formula	symmetry	system	functional	density of states within about 0.4 eV of the Fermi level [states/eV per atom]
NV8	P42/mnm	-	hybrid DFT (HSE06)	0.733
MoNi2Si3	Pmc21	-	DFT (PBEsol)	0.263
La2ZrRuAs2O2	P-4m2	-	TM	0.282
Al8CuRh2	C2/m	neutral antisite copper on the rhodium sublattice, 33-atom supercell	DFT (PBEsol)	0.279